First-principles data

Formula	Symmetry	Case	Method	Mean nearest-neighbour distance [Å]	Film thickness t from the outermost nuclear positions [Å]	Minimum interatomic distance [Å]
L10 FeNi	P4/mmm	(110) surface, 3.5 Å film	DFT-PBEsol	2.392	1.687	2.373
Sr₃Cu₂Ge₃	Cmcm	(001) surface, 7.9 Å thick film	DFT-r2SCAN	2.680	5.921	2.390
TiSe	P-6m2	(11-20) surface, 8.4 Å film	DFT-r2SCAN	2.547	7.438	2.515
Ru₂NiCuAl₄	I4mm	(100) surface, 8.0 Å thick film	DFT-r2SCAN	2.493	6.273	2.409